Calculated properties

trigonal K₂LuO₈RbV₂ [P3̄m1, No. 164]; r2SCAN; 4f-projected electron count per Lu site in the occupied bands: 14; occupied Lu 4f band center relative to the valence band maximum: -1.37 eV; 3d-projected electron count per V site in the occupied bands: 3.0; occupied V 3d band center relative to the valence band maximum: -2.80 eV; 2p-projected electron count per O site in the occupied bands: 4.9; occupied O 2p band center relative to the valence band maximum: -1.72 eV
triclinic Br₄CuNaRb [P1̄, No. 2]; r2SCAN+U+rVV10; atomic volume: 30.6 A^3/atom
triclinic C₃H₁₅Mo₃N₃S₄ [P1̄, No. 2]; r2SCAN+rVV10; E above hull: 95 meV/atom; cohesive energy: 4.06 eV per atom; crystallographic density Dx: 2.80 g/cm^3
Y3Mg3Ir2Zn [P-62m]; r2SCAN; reflection dip wavelength λ_dip: 740 nm; R_min at the reflectivity dip: 59 %
CrVSe3 [R-3]; r2SCAN; formation energy from the elements: -0.88 eV per atom
monoclinic Na₂Mn₂(C₂O₄)₃·2H₂O [P2₁/c, No. 14]; r2SCAN+U+rVV10; largest sphere-integrated spin magnetic moment: 4.24 μB; energy of the lowest competing magnetic order relative to the lowest altermagnetic order: -3.7 meV per magnetic atom
Na5Ca2Al(PO4)4 [Cc]; r2SCAN shifted to the HSE06 gap; absorption threshold for vertical transitions at α = 1 μm⁻¹: 7.69 eV; computed optical absorption onset relative to Eg: 1.07 eV; absorption threshold for vertical transitions at α = 10 μm⁻¹: 8.46 eV; 589 nm absorption coefficient due to k-conserving transitions: 0.00 per μm; limiting efficiency of a 0.5-micrometre-thick solar cell based on the direct absorption spectrum: 0.0 %
NaCdInF6 [P42nm]; r2SCAN shifted to the HSE06 gap; static index of refraction (electronic only): 1.45; high-frequency dielectric constant: 2.11; n(589 nm): 1.46; long-wavelength birefringence: 0.022; birefringence at a wavelength of 589 nm: 0.023; Abbe number: 73
Y6In2BO [Fm-3m]; r2SCAN; reflectivity at 450 nm: 48 %; reflectivity at 550 nm: 53 %; reflectivity at 633 nm: 46 %; reflectivity at 650 nm: 45 %
Sc4GeSiC2 [P-6m2]; r2SCAN; bare intraband plasma frequency ħω_p: 4.90 eV; smallest principal Drude plasma energy ħω_p: 0.91 eV; energy of the lowest plasmon mode: 13.43 eV; quasi-static Q_LSPR (−ε1/ε2) at 633 nm: 0.15; total solar absorptance of an opaque surface: 46 %; visible light transmission (VLT) through a 10 nm film: 32 %
triclinic As₂CuMn₂O₈ [P1̄, No. 2]; r2SCAN+U; computed lowest direct bandgap: 1.34 eV
monoclinic AuPd₂Pt₄ [C2/m, No. 12]; r2SCAN; average interband ε₂ between 800 and 2500 nm: 72